Calculated properties

When calcium- and titanium-codoped wurtzite AlN, with 16.7% and 16.7% of cation sites occupied, respectively ((0001) film, in-plane biaxial strain +2%, a single quasi-random Al32Ca8Ti8N48 configuration) is calculated with PBEsol (remark: the same calculation in HSE06 missed its lab check), the calculated bandgap energy (counting any defect levels) is 1.37 eV.
We ran HSE06 on r2SCAN+rVV10 geometries on polar orthorhombic (Pca21) Hf0.5Zr0.5O2 with C on 3.12% of the cation sites (stress-free, one quasi-random Zr16Hf15CO64 cell, uniform polarization reversal with the polar and spacer layers swapping roles) and found that its calculated bandgap energy (at the transition state) is 5.57 eV.
We ran LDA on B1 MgO with 1 substitutional Ca on the Mg sublattice per 16-formula-unit supercell (stress-free, space group Im-3m) (remark: not checked against measurements) and found that its calculated bandgap energy is 4.87 eV.
When AlN with 16.7% cation-site La doping in the layered-hexagonal (h-BN-type) phase, layers held planar (film constrained in plane to the (0001) net of the wurtzite phase, equibiaxial strain -1%, alloy modeled by one Al40La8N48 SQS) is calculated with HSE06 on r2SCAN+rVV10 geometries (remark: this method missed its lab check), the calculated bandgap energy (counting any defect levels) is 2.76 eV.
When wurtzite AlN doped with 33.3% Lu on the cation sites (fully relaxed, single Al32Lu16N48 SQS) is calculated with r2SCAN+rVV10 (remark: the same calculation in HSE06 missed its lab check), the calculated bandgap energy (counting any defect levels) is 3.54 eV.
When monoclinic (P21/c) ZrO2 with Ca on 3.12% of the cation sites and Nb on 6.25% of the cation sites (stress-free, one quasi-random Zr29Nb2CaO64 cell) is calculated with r2SCAN+rVV10 (remark: not checked against measurements), the calculated bandgap energy (counting any defect levels) is 3.56 eV.
When monoclinic HfO2 (P21/c) with uncompensated O vacancies on 3.12% of O sites (coherent with the polar phase's (111) plane at -2% biaxial strain, in its own energetically preferred orientation, Hf32O62 simulation cell) is calculated with HSE06 on r2SCAN+rVV10 geometries (remark: not checked against measurements; the monoclinic phase is strongly distorted), the calculated bandgap energy (counting any defect levels) is 2.11 eV.
When B3-type Al0.83Sc0.17N with Gd at 16.7% cation-site occupancy (fully relaxed, single Al32Sc8Gd8N48 SQS) is calculated with HSE06 on r2SCAN+rVV10 geometries (remark: this method missed its lab check; 4f levels left out), the calculated bandgap energy (counting any defect levels) is 3.75 eV.
We ran HSE06 on r2SCAN+rVV10 geometries on a CuInP2S6 monolayer (CuInP2S6-type) (under -4% biaxial strain, relaxed from a polar initial structure, polarization up) (remark: not checked against measurements) and found that its calculated bandgap energy is 3.03 eV.
When HfO2:V,N (Pbcn, V cation fraction 6.25%, N anion fraction 3.12%) (fully relaxed, single Hf30V2O62N2 SQS) is calculated with r2SCAN+rVV10 (remark: not checked against measurements), the calculated bandgap energy (counting any defect levels) is 2.64 eV.
When Sc- and Ta-codoped o-ZrO2 (Pca2₁), Sc at 3.12% and Ta at 3.12% of the cation sublattice (σ = 0, Zr30ScTaO64 SQS (one configuration), lowest path found for P reversal of 32 f.u., no constraint on the path) is calculated with HSE06 on r2SCAN+rVV10 geometries, the calculated bandgap energy (at the transition state) is 5.52 eV.
When wurtzite AlN with Ca on 8.33% of the cation sites and Hf on 8.33% of the cation sites ((0001) film at +1% biaxial strain, one quasi-random Al40Ca4Hf4N48 cell) is calculated with HSE06 on r2SCAN+rVV10 geometries (remark: this method missed its lab check), the calculated bandgap energy (counting any defect levels) is 3.71 eV.
When polar o-ZrO2 with 12.5% of the cations replaced by Gd and 3.12% of the O sites left vacant as compensation ((111) film, in-plane biaxial strain +2%, a single quasi-random Zr28Gd4O62 configuration) is calculated with HSE06 on r2SCAN+rVV10 geometries (remark: not checked against measurements; the polar phase is strongly distorted; a more distorted form of the stress-free polar phase is lower; 4f levels left out), the calculated bandgap energy (counting any defect levels) is 5.06 eV.
When the 180° polarization domain wall on (11-20) in wurtzite-structure AlN (armchair domain wall between opposite polarities, -1% biaxial strain transverse to the polar axis) is calculated with HSE06 on r2SCAN+rVV10 geometries (remark: not checked against measurements; small changes of the gap are unreliable), the calculated bandgap energy (of a single domain, on the supercell's k-mesh) is 5.85 eV, the calculated bandgap energy (with the walls, on the supercell's k-mesh) is 5.71 eV, the valence-band edge shift with respect to the single domain is 0.12 eV and the CBO relative to a single domain is -0.02 eV.
When 3R-stacked bilayer WS2 (AbA BcB) (strain: +2% biaxial, stacking order: bottom → top, anions: uppercase) is calculated with HSE06 on r2SCAN+rVV10 geometries (remark: not checked against measurements), the calculated bandgap energy is 1.38 eV.
We ran HSE06 on r2SCAN+rVV10 geometries on calcium- and tantalum-codoped wurtzite AlN, with 25% and 12.5% of cation sites occupied, respectively (stress-free, single Al30Ca12Ta6N48 special quasirandom structure, collective polarization reversal through the hexagonal-BN-like intermediate) and found that its calculated bandgap energy (at the transition state) is 2.05 eV.
We ran DD-PBE0 on r2SCAN+rVV10 geometries on a (100) superlattice of rutile TiO2 and SnO2 (1 and 3 cation planes in turn, stress-free, space group P2) (remark: not checked against measurements) and found that its calculated bandgap energy is 3.74 eV.
We ran r2SCAN+rVV10 on polar orthorhombic (Pca21) HfO2 with Si on 3.12% of the cation sites and uncompensated vacancies on 1.56% of the O sites (stress-free, one quasi-random Hf31SiO63 cell) (remark: not checked against measurements) and found that its calculated bandgap energy (counting any defect levels) is 1.73 eV.
When wurtzite ZnO doped with 8.33% Mg on the cation sites (fully relaxed, single Zn44Mg4O48 SQS) is calculated with LDA (remark: the same calculation in HSE06 missed its lab check), the calculated bandgap energy (counting any defect levels) is 1.01 eV.
We ran HSE06 on r2SCAN+rVV10 geometries on the 180° polarization domain wall on (31-40) in wurtzite-structure ZnO (IDB* structure, kink-kink separation 3.5 cells, kink-mediated wall motion using the existing kinks, ε_biax = +1% (⊥ polar axis)) (remark: not checked against measurements; small changes of the gap are unreliable) and found that its calculated bandgap energy (of a single domain, on the supercell's k-mesh) is 2.52 eV, its calculated bandgap energy (with the walls, on the supercell's k-mesh) is 2.52 eV, its valence-band edge shift with respect to the single domain is 0.02 eV and its CBO relative to a single domain is 0.02 eV.
We ran HSE06 on r2SCAN+rVV10 geometries on Al0.67Sc0.33N with 2.08% cation-site La doping in the layered-hexagonal (h-BN-type) phase, layers held planar (fully relaxed, single Al31Sc16LaN48 SQS) (remark: this method missed its lab check) and found that its calculated bandgap energy (counting any defect levels) is 2.50 eV.
We ran LDA on Al-doped rutile TiO2 with 2 Al replacing Ti and 1 O vacancy per 16 formula units (lowest arrangement found, (110) film strained 50% of the way to the lattice of IrO2, space group Cm) (remark: not checked against measurements; the rutile cell can't hold a distortion that may lower it; for one orientation of the dopants) and found that its calculated bandgap energy is 1.97 eV.
When titanium-doped tetragonal-phase HfO2 (P42/nmc), doping level 6.25% of cation sites (epitaxial constraint: polar phase (001), biaxial strain -1%, orientation of lowest energy for this phase, 1 SQS, Hf30Ti2O64) is calculated with HSE06 on r2SCAN+rVV10 geometries (remark: not checked against measurements; the tetragonal cell is distorted, and is tetragonal only on average), the calculated bandgap energy (counting any defect levels) is 5.02 eV.
When zinc blende Al0.67Sc0.33N with Ca on 12.5% of the cation sites and compensating vacancies on 4.17% of the N sites (stress-free, one quasi-random Al26Sc16Ca6N46 cell) is calculated with r2SCAN+rVV10 (remark: the same calculation in HSE06 missed its lab check), the calculated bandgap energy (counting any defect levels) is 1.88 eV.
We ran HSE06 on r2SCAN+rVV10 geometries on antipolar orthorhombic (Pbca) Hf0.5Zr0.5O2 doped with 6.25 cat.% Si (epitaxial constraint: polar phase (001), biaxial strain +2%, orientation of lowest energy for this phase, 1 SQS, Hf15Zr15Si2O64) (remark: not checked against measurements) and found that its calculated bandgap energy (counting any defect levels) is 5.27 eV.
We ran HSE06 on r2SCAN+rVV10 geometries on the layered Ruddlesden-Popper perovskite Sr3Ti2O7 (biaxially strained (001) film, ε = +0.5%, space group I4/mmm) (remark: not checked against measurements) and found that its calculated bandgap energy is 3.44 eV.
We ran r2SCAN+rVV10 on polar orthorhombic (Pca21) Hf0.5Zr0.5O2 with Sc on 6.25% of the cation sites and Ta on 6.25% of the cation sites (stress-free, one quasi-random Hf14Zr14Sc2Ta2O64 cell) (remark: not checked against measurements) and found that its calculated bandgap energy (counting any defect levels) is 4.21 eV.
When layered hexagonal (held flat) GaN with Ge on 18.8% of the cation sites and compensating vacancies on 6.25% of the cation sites (stress-free, one quasi-random Ga36Ge9N48 cell) is calculated with HSE06 on r2SCAN+rVV10 geometries (remark: this method missed its lab check), the calculated bandgap energy (counting any defect levels) is 2.45 eV.
When monoclinic ZrO2 of space group P21/c doped with Gd (6.25% of cation sites) and Sc (6.25% of cation sites), compensated by vacancies on 3.12% of O sites (fully relaxed, single Zr28Gd2Sc2O62 SQS) is calculated with HSE06 (remark: not checked against measurements; 4f levels left out), the calculated bandgap energy (counting any defect levels) is 5.31 eV.
When polar orthorhombic (Pca21) Hf0.5Zr0.5O2 with La on 6.25% of the cation sites and compensating vacancies on 1.56% of the O sites (stress-free, one quasi-random Hf15Zr15La2O63 cell) is calculated with r2SCAN+rVV10 (remark: not checked against measurements), the calculated bandgap energy (counting any defect levels) is 3.95 eV.
When wurtzite GaN doped with 16.7% Y on the cation sites (film orientation (0001), biaxial strain -2%, one Ga40Y8N48 SQS, switching path: uniform, via layered hexagonal) is calculated with HSE06 on r2SCAN+rVV10 geometries, the calculated bandgap energy (at the transition state) is 2.80 eV.
When antipolar o-ZrO2 (Pbca) with 3.12% of cation sites occupied by Ga and 3.12% by Nb (fully relaxed, single Zr30GaNbO64 SQS) is calculated with HSE06 on r2SCAN+rVV10 geometries (remark: not checked against measurements), the calculated bandgap energy (counting any defect levels) is 4.71 eV.